Computed values

Hf₈Si [I4/mmm, no. 139] / r²SCAN / bulk modulus 110 GPa
Ba₂ScNbO₆ [Amm2, no. 38], under biaxial strain of -4.5% in the (010) plane, other dimensions fixed / HSE / computed band gap Eg 2.1 eV
ZnS [P3m1], at 6 GPa / optB88-vdW / computed minimum direct band gap 2.275 eV; vs lab value: ZnS (cubic, F-43m) at ambient pressure: band gap = 3.68 eV (298 K)
stannite Cu2CdSiTe4 [I-42m], +2.4% biaxial strain in the (110) plane / mBJ / computed band gap Eg 0.7 eV
CaRuN₃ [Cmcm, no. 63] / GGA-PBEsol / enthalpy of formation -0.3 eV/atom
CAtN [R3m, no. 160], with the lattice vectors of CIN / HSE06+D3 / computed band gap Eg 5.0 eV
ZrPtSe3Te [Cm], at 1.5 GPa / DFT-LDA / computed band gap Eg 0.0 eV
PuIn3 [P4/mmm] / r²SCAN (remark: not the ground state) / density of electronic states g(E) within roughly 0.4 eV on either side of the Fermi level 0.940 states/eV per atom / largest single-site spin moment (m_max) 5.242 μB